Computed values

Compound, Space group, Method, Result
orthorhombic scandium oxyfluoride, Pnma, DFT-r2SCAN, density of states effective mass for electrons 4.4 m_0; CB effective density of states at room temperature 2.3e+20 cm^-3; energy distance from the lowest conduction band to the next 0.22 eV; hole effective mass 4.0 m_0; DOS effective mass m*_DOS (holes) 3.6 m_0; effective density of states at the valence band edge at room temperature 1.7e+20 cm^-3
V-phase Al₅Cu₆Mg₂, -, DFT-r2SCAN, g(E_F) 0.23 per eV per atom
orthorhombic cuprous sulfide, Pnma, r2SCAN shifted to the HSE06 gap, refractive index for 589 nm light polarised parallel to the a-axis 3.61; b-axis refractive index at 589 nm 4.15; refractive index along the c axis at 589 nm 4.06
monoclinic SnDyF₇, P2₁, DFT-r2SCAN, NN Sn–F separation 1.96 Å; NN Dy–F separation 2.16 Å
orthorhombic K₄AtBr₃, Cmmm, r2SCAN+rVV10, number of electrons in occupied 3p states per K atom 6.0; mean energy of the filled potassium 3p states measured from the valence band edge -12.43 eV; number of electrons in occupied 6p states per At atom 5.7; mean energy of the filled astatine 6p states measured from the valence band edge -0.55 eV; number of electrons in occupied 4p states per Br atom 5.8; mean energy of the filled bromine 4p states measured from the valence band edge -1.41 eV
tetragonal spinel copper(II) chromite, -, r2SCAN+U, effective hole mass parallel to the ab plane 2.8 m_0; hole mass parallel to the c-axis 6.5 m_0
monoclinic La₄Sb₂AsP, P2/m, r2SCAN+rVV10, α_s (opaque sample) 63 %; VLT (10 nm film) 47 %; spectral extent of optical hyperbolicity 0.00 eV; average interband contribution to Im(ε) in the 800–2500 nm range 11
cubic Sn₂Sc₆CO, Fm3̄m, DFT-r2SCAN, N(E_F) with SOC 0.51 per eV per atom
tetragonal In₉YCa₂, P4/mmm, DFT-r2SCAN, "abs. cross section per particle volume (small sphere in water, 400–700 nm) 12 μm²/μm³; abs. cross section per particle volume (small sphere in water, 700–1350 nm) 2.3 μm²/μm³"
cubic AlCuPdSc, F4̄3m, DFT-r2SCAN, interband part of Im ε(ω) at a photon energy of 0.5 eV 71; interband part of Im ε(ω) at a photon energy of 0.75 eV 33; interband part of Im ε(ω) at a photon energy of 1 eV 20; interband part of Im ε(ω) at a photon energy of 1.25 eV 34; interband part of Im ε(ω) at a photon energy of 1.5 eV 19; interband part of Im ε(ω) at a photon energy of 2 eV 7.1
VCoNiAl, F-43m, r2SCAN with spin–orbit coupling, spin contribution to the magnetization 0.73 T
tetragonal BiZnSr₂N, P4/mmm, DFT-r2SCAN, average interband contribution to Im(ε) in the 800–2500 nm range 13
monoclinic Be₂Lu₃Si₄, C2/m, DFT-r2SCAN, average QTAIM charge of Lu 1.56 e; average QTAIM charge of Be 1.24 e; average QTAIM charge of Si -1.79 e
monoclinic Bi₂Ir, P2₁/c, r2SCAN+rVV10, mean Ir Bader volume 22.5 Å³; mean Bi Bader volume 25.8 Å³
monoclinic Cu₃Se₂O₆F₂, C2/m, r2SCAN+rVV10, DOS effective mass m*_DOS (holes) 19 m_0; effective density of states at the valence band edge at room temperature 2.1e+21 cm^-3; energy separation to the next valence band of the same spin 0.00 eV
monoclinic In₄AgMg₃, C2/m, DFT-r2SCAN, mean atomic volume 23.7 A^3/atom